{"compound": "CCHO(a) → CCO(a) + H(a) on the Mo(111) facet", "method": "rev-vdW-DF2", "remark": "this method missed its lab check", "Ea from the adsorbed reactant [eV]": 0.60}
{"compound": "the reaction cyclo[C(C(C)(CH2))CCC(CH2)CHCH]* → cyclo[C(CH2)CCCCHCH]* + CH2CC* on Ru(10-15)", "method": "optB88-vdW//rev-vdW-DF2", "remark": "the same calculation in rev-vdW-DF2 missed its lab check", "Ea from the adsorbed reactant [eV]": 1.43}